Simulation summary

Within GGA-PBEsol, rhombohedral Sc2In2Y3N7 (R3m, rhombohedral) is found to have a directional harmonic mean hole mass ⟨1/mh*⟩⁻¹ of 0.588 m0, a VRH shear modulus G of 106.8 GPa, a Young's modulus E in the Hill approximation of 268.1 GPa, an elastic tensor component C11 of 349.0 GPa and an elastic tensor component C12 of 109.5 GPa.
Within optB88-vdW, monoclinic GeSSe (Cc, monoclinic) (remark: doubtful) is found to have a directional harmonic mean hole mass ⟨1/mh*⟩⁻¹ of 0.673 m0.
hexagonal Ca3BSbO3 (P63/mmc, hexagonal) was studied in AM05, where its directional harmonic mean hole mass ⟨1/mh*⟩⁻¹ equals 0.603 m0.
hexagonal AgLa2C3O9F (P-6m2, hexagonal) was studied in r2SCAN+D3(BJ) (remark: doubtful), where its directional harmonic mean hole mass ⟨1/mh*⟩⁻¹ equals 1.991 m0.
Within GGA-PBEsol, MgBe3Se4 (P63mc) is found to have a directional harmonic mean hole mass ⟨1/mh*⟩⁻¹ of 0.497 m0, a VRH shear modulus G of 33.87 GPa, a Young's modulus E in the Hill approximation of 87.29 GPa, an elastic tensor component C11 of 113.4 GPa, an elastic tensor component C12 of 48.19 GPa and an elastic tensor component C13 of 40.30 GPa.
monoclinic Rb2InGaS4 (P2/m, monoclinic) was studied in SCAN (remark: doubtful), where its directional harmonic mean hole mass ⟨1/mh*⟩⁻¹ equals 0.865 m0.
monoclinic Mg4ZnCdSe6 (C2/m, monoclinic) was studied in GGA-PBEsol, where its directional harmonic mean hole mass ⟨1/mh*⟩⁻¹ equals 0.724 m0, its VRH shear modulus G equals 38.68 GPa, its Young's modulus E in the Hill approximation equals 97.50 GPa, its Voigt-Reuss-Hill Poisson ratio ν_VRH equals 0.260 and its vL (polycrystal) equals 4.836 km s⁻¹.
monoclinic CdMgSSe (Cm, monoclinic) was studied in GGA-PBEsol (remark: doubtful), where its directional harmonic mean hole mass ⟨1/mh*⟩⁻¹ equals 0.424 m0.
Within r²SCAN, orthorhombic SrPb2F6 (Immm, orthorhombic) (remark: doubtful) is found to have a directional harmonic mean hole mass ⟨1/mh*⟩⁻¹ of 3.293 m0.
Within r²SCAN, ZnHfN2 (I-42d) (remark: doubtful) is found to have a directional harmonic mean hole mass ⟨1/mh*⟩⁻¹ of 1.090 m0.
trigonal ScCu2GaO4 (P-3m1, trigonal) was studied in r2SCAN+D3(BJ)-ATM (remark: doubtful), where its directional harmonic mean hole mass ⟨1/mh*⟩⁻¹ equals 2.216 m0.
Sn4SSeTe2 (R3m) was studied in HLE17 (remark: doubtful), where its directional harmonic mean hole mass ⟨1/mh*⟩⁻¹ equals 0.746 m0.
Within WC, Ca2MgF6 (I4/mmm) is found to have a directional harmonic mean hole mass ⟨1/mh*⟩⁻¹ of 3.247 m0, an elastic tensor component C11 of 182.9 GPa, an elastic tensor component C12 of 16.84 GPa, an elastic tensor component C13 of 55.06 GPa and an elastic tensor component C33 of 90.89 GPa.
Within r²SCAN, rhombohedral PbGe3Si2N8 (R3m, rhombohedral) (remark: doubtful) is found to have a directional harmonic mean hole mass ⟨1/mh*⟩⁻¹ of 1.867 m0.
Within GGA-PBEsol, rhombohedral Ga4Al3Sb7 (R3m, rhombohedral) is found to have a directional harmonic mean hole mass ⟨1/mh*⟩⁻¹ of 0.074 m0, a VRH shear modulus G of 30.35 GPa, a Young's modulus E in the Hill approximation of 76.36 GPa, an elastic tensor component C11 of 98.11 GPa and an elastic tensor component C12 of 32.42 GPa.
Within GGA-PBEsol, LiAg2NbSeS3 (Cm) is found to have a directional harmonic mean hole mass ⟨1/mh*⟩⁻¹ of 0.772 m0, a VRH shear modulus G of 10.28 GPa, a Young's modulus E in the Hill approximation of 26.40 GPa, a maximum zone-centre vibrational frequency of the computational cell of 435.2 cm-1, a mixing enthalpy with respect to P-42m LiAg2NbSe4 and P-42m LiAg2NbS4 of -1.993 meV/atom and a Voigt-Reuss-Hill Poisson ratio ν_VRH of 0.283.
trigonal HfTi2SiC4 (P3m1, trigonal) was studied in optB88-vdW, where its directional harmonic mean hole mass ⟨1/mh*⟩⁻¹ equals 1.225 m0.
Within GGA-PBEsol, trigonal MgCdZn4Te6 (P3m1, trigonal) is found to have a directional harmonic mean hole mass ⟨1/mh*⟩⁻¹ of 0.266 m0, a VRH shear modulus G of 18.87 GPa, a Young's modulus E in the Hill approximation of 49.73 GPa, an elastic tensor component C11 of 74.22 GPa and an elastic tensor component C12 of 31.57 GPa.
tetragonal MgAl2GeN4 (I-42m, tetragonal) was studied in r²SCAN (remark: doubtful), where its directional harmonic mean hole mass ⟨1/mh*⟩⁻¹ equals 0.744 m0.
monoclinic Hg3SSe2 (C2/c, monoclinic) was studied in r²SCAN, where its directional harmonic mean hole mass ⟨1/mh*⟩⁻¹ equals 0.696 m0.
Within GGA-PBEsol, LiAg4F5 (I4/m) (remark: doubtful: the gap is so narrow that the bands may be inverted) is found to have a directional harmonic mean hole mass ⟨1/mh*⟩⁻¹ of 2.032 m0.
rhombohedral CsNa2InCl6 (R3, rhombohedral) was studied in r²SCAN (remark: doubtful), where its directional harmonic mean hole mass ⟨1/mh*⟩⁻¹ equals 4.225 m0.
Within r²SCAN, hexagonal ordered Mo0.25W0.75N2 (P-6m2, hexagonal) is found to have a directional harmonic mean hole mass ⟨1/mh*⟩⁻¹ of 0.435 m0, a maximum zone-centre vibrational frequency of the computational cell of 1085 cm-1 and a mixing enthalpy with respect to P-6m2 MoN2 and P-6m2 WN2 of -1.354 meV/atom.
monoclinic Bi3SbS3Te3 (Pm, monoclinic) was studied in TASK, where its directional harmonic mean hole mass ⟨1/mh*⟩⁻¹ equals 0.331 m0.
Within DFT-LDA, orthorhombic Hf2SnGeO8 (Cmmm, orthorhombic) is found to have a directional harmonic mean hole mass ⟨1/mh*⟩⁻¹ of 1.712 m0.
Within r²SCAN, tetragonal Cd2HgZnSe4 (I-4, tetragonal) is found to have a directional harmonic mean hole mass ⟨1/mh*⟩⁻¹ of 0.176 m0, a maximum zone-centre vibrational frequency of the computational cell of 201.5 cm-1 and a mixing enthalpy with respect to I-42m Hg3ZnSe4 and I-42m Cd3ZnSe4 of 1.774 meV/atom.
Y2ScCu2AgO6 (C2) was studied in GGA-PBEsol (remark: doubtful), where its directional harmonic mean hole mass ⟨1/mh*⟩⁻¹ equals 3.370 m0.
monoclinic Rb2Cs2ThO4 (C2/m, monoclinic) was studied in r²SCAN (remark: doubtful), where its directional harmonic mean hole mass ⟨1/mh*⟩⁻¹ equals 2.303 m0.
Within rVV10, monoclinic Li2CS3 (P21/m, monoclinic) is found to have a directional harmonic mean hole mass ⟨1/mh*⟩⁻¹ of 1.446 m0, a VRH shear modulus G of 11.71 GPa, a Young's modulus E in the Hill approximation of 30.49 GPa, a Voigt-Reuss-Hill Poisson ratio ν_VRH of 0.302 and a vL (polycrystal) of 4.897 km s⁻¹.
orthorhombic KCuS (Pnma, orthorhombic) was studied in r2SCAN+SOC (remark: doubtful), where its directional harmonic mean hole mass ⟨1/mh*⟩⁻¹ equals 0.983 m0.
Within r²SCAN, rhombohedral Cd7S4Te3 (R3m, rhombohedral) (remark: doubtful: the gap is so narrow that the bands may be inverted) is found to have a directional harmonic mean hole mass ⟨1/mh*⟩⁻¹ of 0.239 m0.
Within MN15-L, tetragonal KRbS (P42/mmc, tetragonal) is found to have a directional harmonic mean hole mass ⟨1/mh*⟩⁻¹ of 2.824 m0.